Computed values

We ran r2SCAN+U on CoSO$_{4}$ (P3$_{1}$21) and found that its m*$_{DOS}$ (electrons) is 19 m_0, its effective density of states at the conduction band edge at room temperature is 2e+21 per cm³, its energy offset of the next same-spin conduction band is 0.02 eV, its effective mass of holes is 41 m_0, its valence-band density-of-states effective mass is 18 m_0 and its valence-band effective DOS at room temperature is 1.8e+21 per cm³. When KAsO$_{2}$ (Pbcm) is calculated with r2SCAN, the m*$_{DOS}$ (electrons) is 3.6 m_0, the effective density of states at the conduction band edge at room temperature is 1.7e+20 per cm³, the energy offset of the second conduction band from the first is 0.00 eV, the effective mass of holes is 7.2 m_0, the valence-band density-of-states effective mass is 11 m_0 and the valence-band effective DOS at room temperature is 8.8e+20 per cm³.